SevenNet-l3i5 (machine-learned potential) predicts that Zr substituting for Al (6-fold site) in δ-Al3Ni2 [P-3m1] (1 in 18) has a substitution energy of 1.31 eV. DFT (LDA) predicts that sulfur at the vanadium position (site 2 of 3) in Ba5V5O14 [P-3m1, #164] (1 out of 5) (remark: doubtful: it includes the strain energy of another functional's geometry) has a substitution energy of 6.35 eV. r²SCAN+rVV10 predicts that hafnium at the lutetium position in LuCuPbSe3 [Cmcm, #63] (1 out of 6) (remark: doubtful: it includes the strain energy of another functional's geometry) has a substitution energy of 1.99 eV. r²SCAN+SOC predicts that nitrogen at the carbon position (site 4 of 4) in Ta7VC8 [P-1, #2] (1 out of 16) (remark: doubtful: it includes the strain energy of another functional's geometry) has a substitution energy of -1.09 eV. BEEF-vdW gives Pd substituting for Pt in Sr6PtNi [P-31c] (1 in 4) a substitution energy of 0.70 eV. hybrid DFT (HSE06) gives magnesium at the sodium position in NaTlO2 [I41/amd, #141] (1 out of 8) (remark: doubtful: it includes the strain energy of another functional's geometry) a substitution energy of -1.46 eV. AM05 gives fluorine at the oxygen position (next to 2 Fe and 2 Ti) in FeTi2O5 [P-1, #2] (1 out of 20) (remark: doubtful: it includes the strain energy of another functional's geometry) a substitution energy of -0.26 eV. PET-OMAD-S (machine-learned potential) gives tin at the antimony position in Sr2CdAsSb [Cmc21, #36] (1 out of 6) a substitution energy of 1.24 eV. SOGGA11 gives mercury at the cadmium position in chalcopyrite CdSnP2 [I-42d, #122] (1 out of 8) (remark: doubtful: it includes the strain energy of another functional's geometry) a substitution energy of 0.48 eV. hybrid DFT (HSE06) gives aluminum at the gallium position (site 2 of 6) in Ga6As5Sb [Pm, #6] (1 out of 24) a substitution energy of -0.30 eV. hybrid DFT (HSE06) predicts that zirconium at the vanadium position in VCuAl [P4/nmm, #129] (1 out of 8) has a substitution energy of 1.29 eV. DFT (r2SCAN) gives molybdenum at the hafnium position in HfTi5C3 [C2/m, #12] (1 out of 4) a substitution energy of 0.17 eV. DFT-PBEsol gives nickel at the silver position in Pt6AgIn [P4/mmm, #123] (1 out of 4) a substitution energy of -0.28 eV. OFR2 gives tellurium at the phosphorus position (site 3 of 7) in Ga6Al2NP7 [R3m, #160] (1 out of 21) (remark: doubtful: it includes the strain energy of another functional's geometry) a substitution energy of 1.17 eV. SG4 predicts that rhenium at the titanium position in C11b Ti2Pd (1 out of 18) (remark: doubtful: it includes the strain energy of another functional's geometry) has a substitution energy of 1.04 eV. MACE-MPA-0+D3(BJ) (machine-learned potential) predicts that barium at the rubidium position in RbNbOBr4 [C2, #5] (1 out of 4) has a substitution energy of -2.37 eV. DFT (LDA) gives indium at the copper position in stannite-type Cu2HgSiTe4 (1 out of 8) (remark: doubtful: it includes the strain energy of another functional's geometry) a substitution energy of 1.17 eV. DFT (LDA) predicts that arsenic at the carbon position in YAlCO [P63mc, #186] (1 out of 8) (remark: doubtful: it includes the strain energy of another functional's geometry) has a substitution energy of 0.21 eV. DFT (r2SCAN) predicts that germanium at the aluminum position in Heusler TiCu2Al (1 out of 8) has a substitution energy of 0.91 eV. PET-OMAD-S (machine-learned potential) gives tin at the magnesium position in SrMgAu2Ga2 [P-3m1, #164] (1 out of 9) a substitution energy of 1.11 eV. hybrid DFT (HSE06) gives gold at the nickel position (site 1 of 2) in RuPtNi2Al4 [P4/mmm, #123] (1 out of 8) a substitution energy of 1.34 eV. mBEEF predicts that tantalum at the ruthenium position in Ru2Al3 [I4/mmm, #139] (1 out of 10) (remark: doubtful: it includes the strain energy of another functional's geometry) has a substitution energy of 2.28 eV. DFT (r2SCAN) gives lead at the tin position in MgCu2SnSe4 [I-4, #82] (1 out of 4) a substitution energy of 0.51 eV. DFT (r2SCAN) gives magnesium at the nickel position in Cu2NiAsS4 [I-42m, #121] (1 out of 4) a substitution energy of -2.15 eV. DFT-PBEsol predicts that arsenic at the antimony position (next to 2 Ga and 2 In) in InGa4P2Sb3 [Cm, #8] (1 out of 9) has a substitution energy of -0.42 eV. DFT-PBEsol predicts that sulfur at the selenium position (site 1 of 2) in MgScSe2 [R3m, #160] (1 out of 14) has a substitution energy of -0.41 eV. DFT-PBEsol gives fluorine at the sulfur position in Ti4C2SSe [P-6m2, #187] (1 out of 4) a substitution energy of -0.41 eV. PET-MAD-S 1.6 (machine-learned potential) predicts that magnesium at the niobium position in AlB2-type NbB2 [P6/mmm, #191] (1 out of 8) has a substitution energy of 1.00 eV. PET-OMAD-S (machine-learned potential) gives germanium at the antimony position in A15 V3Sb [Pm-3n, #223] (1 out of 8) a substitution energy of -0.43 eV. hybrid DFT (HSE06) gives tantalum at the indium position in beta-W-type Nb3In (1 out of 8) a substitution energy of -0.79 eV. MACE-MPA-0 (machine-learned potential) gives niobium at the tin position (site 2 of 3) in Sn3GeS3Se5 [P3m1, #156] (1 out of 12) (remark: doubtful: it includes the strain energy of another functional's geometry) a substitution energy of -1.35 eV. TM predicts that Se substituting for As (site 3 of 7) in In6GaAs7 [Cm] (1 in 21) (remark: doubtful: it includes the strain energy of another functional's geometry) has a substitution energy of -0.21 eV.